Calculated properties

When the (1 1 0) face of intermetallic Ta5Rh in No. 123 (4.6 Å film) is calculated with HSE06, the calculated band gap is 0.0 eV.

When the (1 0 0) face of CaHfS3 (calcium hafnium sulfide) in No. 62 (7.0 Å film) is calculated with HSE06, the calculated band gap is 2.9 eV.

We ran HSE06 on the (1 0 0) face of intermetallic Y2Au2Sn in No. 136 (11.7 Å film) and found that its calculated band gap is 0.0 eV.

When InAl4BP6 in Cm is calculated with HSEsol, the calculated band gap is 1.5 eV.

When intermetallic RhCo4Al5 in No. 123 is calculated with HSE06, the calculated band gap is 0.0 eV.

We ran r2SCAN+D3(BJ) on the (1 0 0) face of MoCs2OCl5 in No. 107 (14.3 Å film) and found that its calculated band gap is 1.4 eV.

When Be2MgHg2Se3Te2 in No. 8 is calculated with PBEsol, the calculated band gap is 0.4 eV.

When HfNiSi3 (hafnium nickel silicide) in No. 65 is calculated with HSE06, the calculated band gap is 0.0 eV.

When a slab model of the (010) surface of intermetallic TiRh2 (about 12 Å thick, with Ta for the outermost Ti) is calculated with HSE06, the calculated band gap is 0.0 eV.

When D024 TiPt3 in P63/mmc is calculated with HSEsol, the calculated band gap is 0.0 eV.

We ran WC on MnAg2SiS4 in No. 121 and found that its calculated band gap is 0.9 eV.

We ran r2SCAN on the (0 0 1) face of intermetallic TbNiAl2 in No. 63 (3.4 Å film) and found that its calculated band gap is 0.0 eV.

When the (11-20) face of intermetallic NiCuSn6 in No. 148 (9.3 Å film) is calculated with HSE06, the calculated band gap is 0.0 eV.

When CaMnIrGe2 (calcium manganese iridium germanide) in No. 119 is calculated with HSE06, the calculated band gap is 0.0 eV.

When the (0 1 0) face of intermetallic Ta5Mo in No. 65 (6.9 Å film) is calculated with HSE06, the calculated band gap is 0.0 eV.

When PtAuB2 (platinum gold boride) in No. 22 is calculated with HSE12s, the calculated band gap is 0.0 eV.

When Sr2Au3Ga6 in P-62m is calculated with r2SCAN+rVV10, the calculated band gap is 0.0 eV.

When the (10-10) face of MgCN2 in No. 166 (4.7 Å film) is calculated with LDA (remark: doubtful: the gap is so narrow that the bands may be crossed or inverted), the calculated band gap is 0.1 eV.

We ran HSE12s on Sn3CuO4 in Amm2 and found that its calculated band gap is 0.0 eV.

We ran rVV10 on the (11-20) face of Rb2NaIrCl6 (rubidium sodium iridium chloride) in No. 164 (14.0 Å film) and found that its calculated band gap is 1.8 eV.

When the (11-20) face of TiV2C2 (titanium vanadium carbide) in No. 166 (7.3 Å film) is calculated with r2SCAN, the calculated band gap is 0.0 eV.

We ran HSE03 on the (11-20) face of Al2GaBP4 in No. 156 (9.2 Å film) and found that its calculated band gap is 1.7 eV.

We ran HSE06 on a slab model of the (10-10) surface of PdAuSb2 (palladium gold antimonide) (about 15 Å thick, with As for the outermost Sb) and found that its calculated band gap is 0.0 eV.

We ran PBEsol on TiNb4Ge3 (titanium niobium germanide) in No. 140 and found that its calculated band gap is 0.0 eV.